Calculated properties

PET-OMat-S (machine-learned potential) predicts that Fe2CoNi5 (#123) has a frequency of the lowest Γ-point optical mode (negative values denote imaginary frequencies) of 138.6 1/cm.

DFT (PBEsol) gives K4PbTe3 (#140) a computed lowest direct bandgap of 1.012 eV.

DFT (PBEsol) predicts that In3Ga2AlP6 (P3m1) (-1.2% biaxial strain in the (0001) plane) has a ΔE vs. the undeformed cell of 3.395 meV/atom and an average in-plane stress (tensile positive) of -1.958 GPa.

PET-OMat-S (machine-learned potential) predicts that Hf3VO8 (#47) has a frequency of the lowest Γ-point optical mode (negative values denote imaginary frequencies) of -212.5 1/cm.